Calculated properties

Task: estimate the HSE03 result for Al3NPAs (space group No. 156) (+0.75% [0001] uniaxial strain).
Answer: computed bandgap 0.0 eV